Computed values

free pair of neutral antimony and platinum atoms, lowest electronic state found, head-on collision, vs. center-of-mass energy by scalar-relativistic CCSD(T) (remark: not checked against measurements; lacks spin-orbit coupling, which matters here) -> distance of closest approach (at 1 eV) 1.905 Å, distance of closest approach (at 3 eV) 1.844 Å, distance of closest approach (at 10 eV) 1.706 Å, distance of closest approach (at 30 eV) 1.519 Å, distance of closest approach (at 100 eV) 1.266 Å